Computed values

amorphous InGaZnO₄, Zn atom (neighbours O at 1.85, 1.89 and 1.93 Å; nearest metal Ga at 3.00 Å; 3.32 Å from the defect) at an O vacancy (charge +2; the missing O was bonded to 1 Ga and 2 Zn; nearest metals Zn at 1.9 Å, Ga at 2.1 Å, Zn at 2.6 Å, Zn at 2.8 Å and Zn at 3.3 Å) by LAK on r2SCAN geometries (remark: such values missed their lab check; a learned potential made the glass) -> quadrupole coupling C_Q of ⁶⁷Zn 46.8 MHz, field-gradient asymmetry η 0.44
amorphous In-Ga-Zn-O (In:Ga:Zn = 2:1:3), Zn atom (bonded to 6 O; 2.50 Å from the defect) at interstitial H (charge -1; as a hydroxyl; nearest metals Zn at 2.5 Å, Zn at 2.5 Å, Zn at 2.6 Å, In at 2.7 Å and In at 2.7 Å) by HSE06 on r2SCAN geometries (remark: such values missed their lab check; a learned potential made the glass; metals trap two of the electrons, and in HSE06 such forms are almost never as stable as charge +1; includes a lasting rearrangement of the glass) -> quadrupole coupling C_Q of ⁶⁷Zn -11.5 MHz
amorphous In-Ga-Zn-O (In:Ga:Zn = 1:1:4), Zn atom (bonded to 4 O; 3.93 Å from the defect) at interstitial H (charge -1; as H on metal; nearest metals Ga at 1.6 Å, Zn at 2.6 Å, Zn at 2.9 Å, Zn at 3.0 Å and Zn at 3.0 Å) by r²SCAN (remark: such values missed their lab check; a learned potential made the glass; usually not the lowest form at this charge) -> quadrupole coupling C_Q of ⁶⁷Zn 20.0 MHz, field-gradient asymmetry η 0.66
amorphous In-Zn oxide (In:Zn = 1:3), Zn atom (bonded to 3 O and 1 H; to 4 O without the defect; 1.80 Å from the defect) at interstitial H (charge -1; as H on metal; nearest metals Zn at 1.6 Å, Zn at 1.8 Å, Zn at 1.8 Å, Zn at 2.5 Å and Zn at 3.3 Å) by HSE06 on r2SCAN geometries (remark: such values missed their lab check; a learned potential made the glass; usually not the lowest form at this charge) -> quadrupole coupling C_Q of ⁶⁷Zn 32.3 MHz
amorphous In-Ga-Zn-O (In:Ga:Zn = 2:1:1), Zn atom (bonded to 4 O at 1.94 to 2.11 Å), quenched structure 1, no defects by HSE06 on r2SCAN geometries (remark: such values missed their lab check; a learned potential made the glass) -> quadrupole coupling C_Q of ⁶⁷Zn 31.5 MHz
amorphous In-Zn-O with In:Zn = 1:5, Zn atom (bonded to 4 O; 2.66 Å from the defect) at interstitial H (charge +1; as a hydroxyl; nearest metals Zn at 2.4 Å, Zn at 2.5 Å, Zn at 2.5 Å, Zn at 2.6 Å and Zn at 2.7 Å) by LAK on r2SCAN geometries (remark: such values missed their lab check; a learned potential made the glass; includes a lasting rearrangement of the glass) -> quadrupole coupling C_Q of ⁶⁷Zn 28.5 MHz
amorphous In-Ga-Zn-O (In:Ga:Zn = 2:1:2), Zn atom (bonded to 4 O at 1.94 to 2.11 Å), quenched structure 3, no defects by HSE06 on r2SCAN geometries (remark: such values missed their lab check; a learned potential made the glass) -> quadrupole coupling C_Q of ⁶⁷Zn -23.8 MHz
amorphous In-Ga-Zn-O (In:Ga:Zn = 1:3:2), Zn atom (bonded to 4 O at 1.92 to 2.16 Å), quenched structure 5, no defects by r²SCAN (remark: such values missed their lab check; a learned potential made the glass) -> quadrupole coupling C_Q of ⁶⁷Zn 24.3 MHz, field-gradient asymmetry η 0.50
amorphous Ga-Zn-O with Ga:Zn = 2:1, Zn atom (bonded to 5 O; 3.61 Å from the defect) at interstitial H (charge +1; as a hydroxyl; nearest metals Ga at 2.2 Å, Ga at 2.3 Å, Ga at 2.6 Å, Ga at 2.8 Å and Ga at 3.4 Å) by r²SCAN (remark: such values missed their lab check; a learned potential made the glass) -> quadrupole coupling C_Q of ⁶⁷Zn 24.0 MHz, field-gradient asymmetry η 0.34
amorphous In-Ga-Zn-O (In:Ga:Zn = 1:1:2), Zn atom (bonded to 3 O; to 4 O without the defect; 1.84 Å from the defect) at an O vacancy (charge 0; the missing O was bonded to 1 In and 2 Zn; nearest metals In at 1.8 Å, Zn at 1.8 Å, Zn at 2.2 Å, Zn at 2.8 Å and In at 3.4 Å) by r²SCAN (remark: such values missed their lab check; a learned potential made the glass) -> quadrupole coupling C_Q of ⁶⁷Zn 24.3 MHz, field-gradient asymmetry η 0.44
amorphous Ga-Zn oxide (Ga:Zn = 1:5), Zn atom (bonded to 3 O and 1 H; to 4 O without the defect; 1.75 Å from the defect) at an O vacancy holding two H (charge 0; as two H on metals; the missing O was bonded to 4 Zn; nearest metals Zn at 1.7 Å, Zn at 1.8 Å, Zn at 2.8 Å, Zn at 2.9 Å and Zn at 3.7 Å) by r²SCAN (remark: such values missed their lab check; a learned potential made the glass) -> quadrupole coupling C_Q of ⁶⁷Zn 16.9 MHz, field-gradient asymmetry η 0.66
amorphous In-Zn-O with In:Zn = 1:1, Zn atom (neighbours O at 1.90, 1.94 and 2.00 Å; H at 1.69 Å; nearest metal Zn at 2.88 Å; 1.69 Å from the defect) at an O vacancy holding one H (charge +1; as H on metal; the missing O was bonded to 3 In and 1 Zn; nearest metals Zn at 1.9 Å, In at 2.2 Å, In at 2.6 Å, In at 2.7 Å and Zn at 2.7 Å) by HSE06 on r2SCAN geometries (remark: such values missed their lab check; a learned potential made the glass) -> quadrupole coupling C_Q of ⁶⁷Zn 16.8 MHz, field-gradient asymmetry η 0.19
amorphous In-Ga-Zn-O (In:Ga:Zn = 3:1:2), Zn atom (bonded to 4 O at 1.96 to 2.10 Å), quenched structure 4, no defects by LAK on r2SCAN geometries (remark: such values missed their lab check; a learned potential made the glass) -> quadrupole coupling C_Q of ⁶⁷Zn -22.9 MHz
amorphous In-Ga-Zn-O (In:Ga:Zn = 5:1:3), Zn atom (bonded to 5 O at 1.93 to 2.35 Å), quenched structure 1, no defects by r²SCAN (remark: such values missed their lab check; a learned potential made the glass) -> quadrupole coupling C_Q of ⁶⁷Zn -27.4 MHz, field-gradient asymmetry η 0.60
amorphous In-Zn oxide (In:Zn = 2:1), Zn atom (bonded to 4 O; to 5 O without the defect; 2.94 Å from the defect) at interstitial H (charge -1; as a hydroxyl; nearest metals Zn at 2.2 Å, In at 2.6 Å, Zn at 2.9 Å, In at 3.1 Å and In at 3.1 Å) by LAK on r2SCAN geometries (remark: such values missed their lab check; a learned potential made the glass; the structure isn't a minimum in HSE06; it may ionize in a larger cell; metals trap two of the electrons, and in HSE06 such forms are almost never as stable as charge +1; includes a lasting rearrangement of the glass) -> quadrupole coupling C_Q of ⁶⁷Zn -13.9 MHz
amorphous In-Ga-Zn oxide (In:Ga:Zn = 2:3:1), Zn atom (bonded to 4 O at 1.86 to 2.08 Å), defect-free, quenched sample 2 by HSE06 on r2SCAN geometries (remark: such values missed their lab check; a learned potential made the glass) -> quadrupole coupling C_Q of ⁶⁷Zn -30.2 MHz